DFT results

crystal, symmetry, theory, result
MgSc3N3, I-43m, r2SCAN, calculated energy band gap 0.0 eV
KBiP2Se6, P21, r2SCAN, net magnetic moment μ 0.0 μB per atom